{"formula": "ordered Zr₀.₅Ti₀.₅N", "sg": "P3m1", "xc": "PBEsol", "density of states within about 0.4 eV of the Fermi energy [states/eV per atom]": 0.292}
{"formula": "ThPtPb", "sg": "P6̄2m", "xc": "rev-vdW-DF2", "density of states within about 0.4 eV of the Fermi energy [states/eV per atom]": 0.717}
{"formula": "Li2AuGa", "sg": "F-43m", "case": "Cd substituting for Li (next to 4 Ga and 4 Li), 1 in 16", "xc": "WC", "density of states within about 0.4 eV of the Fermi energy [states/eV per atom]": 0.287}
{"formula": "Y₃Si₂F", "sg": "P4̄m2", "case": "neutral vacant Y site (16-fold site), 24-site supercell", "xc": "PBE", "density of states within about 0.4 eV of the Fermi energy [states/eV per atom]": 0.541}
{"formula": "MoNiP", "sg": "P6̄2m", "case": "As at the P position (3-fold site), 11.1% As-doped", "xc": "PBEsol", "density of states within about 0.4 eV of the Fermi energy [states/eV per atom]": 0.662}
{"formula": "MoVS₃Se", "sg": "P3m1", "case": "Fe at the vanadium position, site fraction 1/4", "xc": "PBE+D3(BJ)", "density of states within about 0.4 eV of the Fermi energy [states/eV per atom]": 0.189, "cell spin magnetic moment [μ_B]": 0.001, "maximum local spin moment [μ_B]": 0.001}
{"formula": "B31 NiSi", "case": "Ga at the Si position, -0.5% equibiaxial strain parallel to (001), Ga doping level 25%", "xc": "LDA", "density of states within about 0.4 eV of the Fermi energy [states/eV per atom]": 0.265}
{"formula": "Fe₅PtNi₄", "sg": "Pmmm", "xc": "PBE", "density of states within about 0.4 eV of the Fermi energy [states/eV per atom]": 0.771, "spin polarization near E_F [%]": -42.67, "maximum local spin moment [μ_B]": 2.752}
{"formula": "Si₂CGe", "sg": "R3m", "case": "Ga at the Si position (3-fold site), site fraction 1/14", "xc": "PBEsol", "remark": "doubtful", "density of states within about 0.4 eV of the Fermi energy [states/eV per atom]": 0.202}
{"formula": "Rh₂Al₅", "sg": "P6₃/mmc", "xc": "r²SCAN", "density of states within about 0.4 eV of the Fermi energy [states/eV per atom]": 0.152}
{"formula": "Re₂C", "sg": "P6₃/mmc", "case": "neutral O interstitial defect, 24-site supercell", "xc": "PBEsol", "density of states within about 0.4 eV of the Fermi energy [states/eV per atom]": 0.357}
{"formula": "ordered Sn₀.₃₇₅Si₀.₁₂₅Ge₀.₅", "sg": "P3m1", "xc": "LDA", "remark": "doubtful", "density of states within about 0.4 eV of the Fermi energy [states/eV per atom]": 0.120}
{"formula": "ZrV₂C₃", "sg": "Immm", "xc": "PBEsol", "density of states within about 0.4 eV of the Fermi energy [states/eV per atom]": 0.482, "maximum phonon frequency at Γ (simulation cell) [cm⁻¹]": 723.7, "directionally averaged bare plasma frequency [eV]": 4.634, "orientation-averaged ρλ product [10⁻¹⁶ Ω m²]": 10.43, "mixing enthalpy with respect to Fm3̄m ZrC and Fm3̄m VC [meV atom⁻¹]": 147.1}
{"formula": "Li2CdSiGe2", "sg": "R3m", "xc": "LDA", "density of states within about 0.4 eV of the Fermi energy [states/eV per atom]": 0.221}
{"formula": "NbVMo₂S₈", "sg": "P6̄m2", "case": "neutral vanadium interstitial, 36-site supercell", "xc": "rVV10", "density of states within about 0.4 eV of the Fermi energy [states/eV per atom]": 0.397, "spin polarization near E_F [%]": -5.87, "cell spin magnetic moment [μ_B]": 4.221, "maximum local spin moment [μ_B]": 1.549}
{"formula": "Y₃Ti₃Al₂C₂", "sg": "P4mm", "case": "neutral Ti interstitial, 30-site supercell", "xc": "PBE", "density of states within about 0.4 eV of the Fermi energy [states/eV per atom]": 0.786}
{"formula": "NbWSe₃Te", "sg": "P3m1", "case": "neutral vacant Se site (site 1 of 3), 24-site supercell", "xc": "LDA", "remark": "doubtful", "density of states within about 0.4 eV of the Fermi energy [states/eV per atom]": 0.281}
{"formula": "MoN", "sg": "P6₃/mmc", "case": "O at the N position, 6.25% O-doped", "xc": "vdW-DF-cx", "density of states within about 0.4 eV of the Fermi energy [states/eV per atom]": 0.462}
{"formula": "Ge₅C", "sg": "I4̄m2", "xc": "r²SCAN", "density of states within about 0.4 eV of the Fermi energy [states/eV per atom]": 0.097}
{"formula": "Ti2AlC MAX phase", "sg": "P63/mmc", "case": "Ge substituting for Al, 12.5% Ge", "xc": "PBE", "density of states within about 0.4 eV of the Fermi energy [states/eV per atom]": 0.371}
{"formula": "Ti₂MoReS₈", "sg": "Pmm2", "xc": "r²SCAN", "density of states within about 0.4 eV of the Fermi energy [states/eV per atom]": 0.380}
{"formula": "NbRuAl2", "sg": "I-4m2", "case": "Zr substituting for Nb, 12.5% Zr", "xc": "r²SCAN", "density of states within about 0.4 eV of the Fermi energy [states/eV per atom]": 0.421}
{"formula": "TaMoO₄", "sg": "P6̄m2", "case": "Ga at the Mo position, site fraction 1/4", "xc": "rev-vdW-DF2", "remark": "doubtful", "density of states within about 0.4 eV of the Fermi energy [states/eV per atom]": 0.481}
{"formula": "ZrN", "sg": "I4/mmm", "case": "C substituting for N, under -3% of biaxial strain in the (001) plane, 25% C", "xc": "PBE+SOC", "density of states within about 0.4 eV of the Fermi energy [states/eV per atom]": 0.267}
{"formula": "ordered Ta₀.₃₇₅Nb₀.₆₂₅N", "sg": "Pm", "xc": "r²SCAN", "density of states within about 0.4 eV of the Fermi energy [states/eV per atom]": 0.162}
{"formula": "NbW2C2N", "sg": "P3m1", "case": "S substituting for N, 1 in 4", "xc": "BLYP", "density of states within about 0.4 eV of the Fermi energy [states/eV per atom]": 0.181}
{"formula": "hexagonal Mn3Sn", "sg": "P63/mmc", "case": "Al substituting for Sn, 1 in 6", "xc": "LDA", "density of states within about 0.4 eV of the Fermi energy [states/eV per atom]": 0.963, "spin polarization near E_F [%]": -41.29, "cell spin magnetic moment [μ_B]": 61.12, "maximum local spin moment [μ_B]": 3.577}
{"formula": "Ti₃CN₂", "sg": "P3̄m1", "case": "Sn at the Ti position (next to 3 C and 3 N), site fraction 1/12", "xc": "PBEsol", "density of states within about 0.4 eV of the Fermi energy [states/eV per atom]": 0.363}
{"formula": "Nb₂Si₃C₅", "sg": "Cm", "xc": "r2SCAN+rVV10", "density of states within about 0.4 eV of the Fermi energy [states/eV per atom]": 0.469}
{"formula": "TaV₂N₃", "sg": "P6̄m2", "case": "O at the N position (next to 6 V), 8.33% O-doped", "xc": "LDA", "density of states within about 0.4 eV of the Fermi energy [states/eV per atom]": 0.160}
{"formula": "Hf2Nb2CN3", "sg": "Pm", "case": "Bi substituting for Nb (next to 2 C and 4 N), 1 in 8", "xc": "PBEsol", "density of states within about 0.4 eV of the Fermi energy [states/eV per atom]": 0.266}
{"formula": "RbFe₂Bi₂", "sg": "I4/mmm", "case": "Sb at the Bi position, 25% Sb-doped", "xc": "AM05", "density of states within about 0.4 eV of the Fermi energy [states/eV per atom]": 0.546, "spin polarization near E_F [%]": -0.37, "cell spin magnetic moment [μ_B]": 8.999, "maximum local spin moment [μ_B]": 2.253}